## A15 Ta3Au (Pm-3n), -0.5% biaxial strain in the (001) plane
r²SCAN+SOC results
electronic density of states near the Fermi level (within about 0.2 eV): 1.287 states/eV per atom
energy difference ΔE with respect to the unstrained lattice: 1.320 meV/atom
average in-plane stress (tensile positive): -2.413 GPa

## MgYZnGe2 (P3m1)
GGA-PBEsol results
electronic density of states near the Fermi level (within about 0.2 eV): 0.412 states/eV per atom
Voigt–Reuss–Hill shear modulus: 30.39 GPa
Young's modulus (Voigt–Reuss–Hill average): 79.40 GPa
elastic stiffness c11: 113.2 GPa
elastic stiffness c12: 46.61 GPa
elastic stiffness c13: 48.77 GPa